Calculated properties

Calculations on the gas-phase protolysis VOCl3 + N2H4 → VO(NH2NH)Cl2 + HCl with transition-state theory with Eckart tunneling on r2SCAN-D4//ωB97X-D3(BJ) (remark: the same calculation in ωB97M-V missed its lab check on rates; overstated, as the saddle lies below the reactants) yield a log10 k at 100 °C (high-pressure limit, k in cm³ molecule⁻¹ s⁻¹) of -12.2, a log10 k at 200 °C (high-pressure limit, k in cm³ molecule⁻¹ s⁻¹) of -12.8, a log10 k at 300 °C (high-pressure limit, k in cm³ molecule⁻¹ s⁻¹) of -13.2 and a log10 k at 400 °C (high-pressure limit, k in cm³ molecule⁻¹ s⁻¹) of -13.5. With HSE06, we obtain for a Cr dopant on an Y site in trigonal yttrium oxide fluoride a d$_{NN}$(Cr–O) at q = -3 of 2.03 Å and a displacement of Cr from the lattice site in charge state -3 of 0.78 Å. With r2SCAN, we obtain for an O atom (bonded to 3 Ga; 3.36 Å from the defect) at an O vacancy (charge +2; the missing O was bonded to 3 Ga; nearest metals Ga at 1.6 Å, Ga at 2.0 Å, Ga at 2.1 Å, Ga at 3.6 Å and Ga at 3.6 Å) in Ga$_2$O$_3$ (amorphous) (remark: not checked against measurements; a learned potential made the glass; includes a lasting rearrangement of the glass; without the cell's charged background, about 0.2 eV higher per unit of positive charge; with the core hole its sign may differ) an O 1s binding energy shift in the initial-state approximation, relative to the O mean in the pristine film of 0.84 eV and an initial-state O 1s core-level shift (CLS) from the same atom's binding energy in the pristine structure of -0.02 eV. Calculations on an Al–Al defect pair (Al$_{C}$–Al$_{C}$) in diamond (carbon) (charge 0, atom: Al with 9 C at 1.77 to 2.15 Å and 1 Al at 2.21 Å, part of the defect) with PBEsol ΔSCF on r2SCAN geometries (remark: such values missed their lab check, which had only other elements; one k-point can split like atoms by about 0.3 eV) yield an Al 2p core-level binding energy shift relative to substitutional Al on the C site in charge state -1 of 4.11 eV. Calculations on an O atom (bonded to 2 In and 2 Zn; 2.96 Å from the defect) at an O vacancy holding two H (charge 0; as two H on metals; the missing O was bonded to 1 In and 2 Zn; nearest metals Zn at 1.9 Å, In at 2.1 Å, Zn at 2.1 Å, Zn at 2.8 Å and Zn at 3.0 Å) in amorphous indium gallium zinc oxide with an atomic ratio of In:Ga:Zn = 5:1:6 with r2SCAN (remark: such values missed their lab check; a learned potential made the glass; includes a lasting rearrangement of the glass) yield a ¹⁷O QCC (C_Q) of 4.15 MHz and a η$_Q$ of 0.88. With optB88-vdW//rev-vdW-DF2, we obtain for Al(C$_2$H$_5$)F$_2$ adsorbed on Al-terminated D023-ZrAl$_3$(110) (remark: the same calculation in rev-vdW-DF2 missed its lab check) an adsorption energy E$_{ads}$ (negative = bound) of -2.10 eV and a ΔE$_{form}$ (ref. Al(s), CH$_4$(g), HF(g), H$_2$(g)) of -3.65 eV. With TASK, we obtain for O interstitial near the amorphous Al$_2$O$_3$/amorphous In$_3$GaZn$_2$O$_8$ interface (3.6 Å into the amorphous Al2O3 from interface 1, bonded to 1 Al + 1 In + 1 O at charge +1, bonded to 3 Al at charge -2) (remark: one site in one model; shallow levels aren't counted) a thermodynamically stable charge state with E$_F$ at the valence band maximum of amorphous In$_3$GaZn$_2$O$_8$ of 0.00 e and an equilibrium charge state at E$_F$ = E$_C$ in a-In$_3$GaZn$_2$O$_8$ of -2 e. Calculations on an In atom (bonded to 5 O at 2.07 to 2.56 Å) in amorphous indium gallium zinc oxide with an atomic ratio of In:Ga:Zn = 10:1:1 (no defects, quench #5) with r2SCAN with semicore states (remark: such values missed their lab check, which had only other elements; a learned potential made the glass) yield a quadrupole coupling constant C_Q of ¹¹⁵In of 263 MHz.